{"formula": "rhombohedral TlIn₄I₅", "sg": "#166", "case": "neutral antisite In on the I sublattice (site 1 of 3), 30 atoms per supercell", "xc": "r2SCANh", "calculated largest gap near E_F [eV]": 0.565, "M_tot per cell [Bohr magnetons]": 2, "highest spin magnetic moment among all atomic sites [Bohr magnetons]": 0.270}
{"formula": "rhombohedral In₄Al₃PAs₆", "sg": "#160", "case": "substitutional Ti on the In site (site 1 of 4), 1 of 12 replaced", "xc": "rMS-RPBEl", "remark": "doubtful: it includes the strain energy of another functional's geometry", "substitutional energy [eV]": 0.1}
{"formula": "tetragonal Ti₂NbC₂N", "sg": "#107", "case": "(100) face, thickness t = 9.2 Å", "xc": "optB88-vdW", "density of states within about 0.2 eV of the Fermi energy [states/eV per atom]": 0.405}
{"formula": "Mo4GaGeC2", "sg": "P-6m2", "case": "(11-20) surface, 7.7 Å film", "xc": "vdW-DF3-opt1", "vacuum work function [eV]": 4.5}
{"formula": "hexagonal Nb₅Si₃", "case": "substitutional W on the Si site, 8.33% W doping", "xc": "DFT-HSE06", "density of states within about 0.4 eV of the Fermi energy [states/eV per atom]": 0.453}
{"formula": "ZrSnSe4", "sg": "P2/c", "case": "sheet, 1 layer", "xc": "DFT-r2SCAN", "remark": "doubtful: it includes the strain energy of another functional's geometry", "E_form [eV/atom]": -0.9}
{"formula": "rhombohedral Na₂AgSbCl₆", "sg": "#146", "case": "substitutional Mn on the Ag site, 1 of 4 replaced", "xc": "r2SCAN+rVV10", "remark": "doubtful: it includes the strain energy of another functional's geometry", "substitutional energy [eV]": -0.4}
{"formula": "monoclinic Al₂Ga₄Te₃S₃", "sg": "#8", "xc": "PET-OMat-S+D3(BJ) (machine-learned potential)", "V/N [Å^3/atom]": 25}
{"formula": "cubic Cs₂MnBr₆", "sg": "#225", "case": "(111) face, thickness t = 12.2 Å", "xc": "DFT-r2SCAN", "E_surf [J/m2]": 0.1}
{"formula": "orthorhombic Pt₃AgCu₂Al₂", "sg": "#47", "case": "neutral antisite Al on the Cu sublattice, 32 atoms per supercell", "xc": "DFT-r2SCAN", "density of states within about 0.4 eV of the Fermi energy [states/eV per atom]": 0.265}
{"formula": "monoclinic ordered In₀.₇₅Al₀.₂₅P₀.₇₅As₀.₂₅", "sg": "#8", "case": "neutral antisite In on the P sublattice (site 1 of 2), 32 atoms per supercell", "xc": "r2SCAN+D3(BJ)-ATM", "remark": "doubtful: the moment doesn't fit the electron count, so bands are partly filled on this k-mesh", "calculated gap between the highest occupied and lowest unoccupied levels [eV]": 0.000}
{"formula": "Y8BTe4Se3", "sg": "R-3m", "case": "P substituting for Te (site 1 of 2), 1 in 8", "xc": "r2SCAN+SOC", "remark": "doubtful: it includes the strain energy of another functional's geometry", "substitutional energy [eV]": 0.9}